Calculated properties

Crystal  Case  Theory  Average tantalum–fluorine bond length [Å]  Number of H-bonds donated by the solute to the outer waters  Number of H-bonds accepted by the solute from the outer waters
aqueous-phase [TaF6]−  octahedral, S = 0  B3LYP-D4/C-PCM with 12 explicit outer waters  1.925  0.00  5